Computed values

* hexagonal La₃FeSiS₇ [P6₃]: r2SCAN gap slope with pressure -6.9 meV/GPa, calculated gap slope with log volume 0.45 eV, calculated least direct gap slope with log volume 0.44 eV, log moment slope with log volume 0.24, hydrostatic bulk modulus 65.6 GPa